Pt₄Au₃In (P4/mmm, No. 123), (113) face by DFT (r2SCAN) → E_surf 1.4 J/m2
Mn₁₀Zn₂C₅ (C2/m, No. 12), (203) face by DFT (r2SCAN) → E_surf 1.6 J/m2